## GdGa3O6 [Cm]
DFT-PBEsol results
calculated band gap: 2.05 eV